First-principles data

amorphous InGaZnO4 of low density (4.75 g/cm³), In atom (bonded to 5 O; 3.01 Å from the defect) at interstitial H (charge -1; as a hydroxyl; nearest metals Ga at 2.4 Å, In at 2.5 Å, Zn at 2.7 Å, In at 2.9 Å and In at 3.0 Å) by LAK on r2SCAN geometries (remark: such values missed their lab check, which had only other elements; a learned potential made the glass; metals trap two of the electrons, and in HSE06 such forms are almost never as stable as charge +1) => ¹¹⁵In NMR quadrupolar coupling parameter C_Q 297 MHz